Simulation summary

Q: What does DFT (PBEsol) give for columbite-type tin dioxide (-0.75% uniaxial strain parallel to [100])?
A: The lowest optical phonon at the zone centre (negative if imaginary) is 136.3 cm⁻¹.

Task: estimate the MACE-MPA-0 (machine-learned potential) result for Ge3C (P3m1).
Answer: lowest optical phonon at the zone centre (negative if imaginary) 88.66 cm⁻¹

Task: estimate the SevenNet-0+D3(BJ) (machine-learned potential) result for a 2D sheet of molybdenum disulfide (MoS2).
Answer: lowest optical phonon at the zone centre (negative if imaginary) 224.1 cm⁻¹

Task: estimate the DFT (PBE) result for LiFe2ZnAs2 (P4mm).
Answer: lowest optical phonon at the zone centre (negative if imaginary) 115.7 cm⁻¹

Task: estimate the DFT-LDA result for indium monotelluride (InTe) (P63/mmc).
Answer: lowest optical phonon at the zone centre (negative if imaginary) 19.07 cm⁻¹

Task: estimate the PET-OMAD-S (machine-learned potential) result for Ti2MoNi (Fm-3m).
Answer: lowest optical phonon at the zone centre (negative if imaginary) 204.7 cm⁻¹

Q: What does PBE+D3(BJ) give for 2H-tungsten diselenide (P63/mmc) ([1-100]–[0001] shear strain: +1.5%)?
A: The lowest optical phonon at the zone centre (negative if imaginary) is 25.53 cm⁻¹, the mean electronic relative permittivity is 13.09 and the long-wavelength refractive index (mean over directions) is 3.618.
Experimentally, unstrained WSe2 (P63/mmc) has a refractive index of 4.5.

Task: estimate the DFT (PBEsol) result for TaNbP2 (P-6).
Answer: lowest optical phonon at the zone centre (negative if imaginary) 30.13 cm⁻¹